DFT results

We ran DD-PBE0 on HSE06 geometries on F on O's site next to Ge on Si's site in α-quartz SiO2 (P3221) (charge 0, spin 1/2, about C1 symmetry, nucleus: O with 2 Si at 1.61 to 1.62 Å, 2.8 Å from the atom with the most spin) and found that its Fermi contact hyperfine coupling a_iso of ¹⁷O is -65.0 MHz, its anisotropic part b of the ¹⁷O hyperfine interaction (A∥ = a_iso + 2b) is -8.43 MHz, its ¹⁷O quadrupole coupling constant is -5.58 MHz and its Voronoi atomic spin population ρ is 0.078 electrons.
We ran r2SCAN on HSE06 geometries on Fe on Hf's site in monoclinic HfO2 (P21/c) (charge +1, spin 5/2, about C1 symmetry, nucleus: O with 1 Fe at 2.21 Å and 2 Hf at 2.21 to 2.25 Å, 2.21 Å from the atom with the most spin) (remark: in a test radical the isotropic part was over 25% off the all-electron value) and found that its Fermi contact hyperfine coupling a_iso of ¹⁷O is -29.4 MHz and its anisotropic part b of the ¹⁷O hyperfine interaction (A∥ = a_iso + 2b) is -22.0 MHz.
We ran PBEsol on HSE06 geometries on the La_Al defect in corundum (aluminum oxide) (charge +2, spin 1, about C1 symmetry, nucleus: O with 3 Al at 1.87 to 1.95 Å, 1 O at 2.12 Å and 1 La at 2.22 Å, 2.12 Å from the atom with the most spin) and found that its Fermi contact hyperfine coupling a_iso of ¹⁷O is -22.8 MHz, its anisotropic part b of the ¹⁷O hyperfine interaction (A∥ = a_iso + 2b) is -23.7 MHz, its ¹⁷O quadrupole coupling constant is -3.56 MHz and its Voronoi atomic spin population ρ is 0.291 electrons.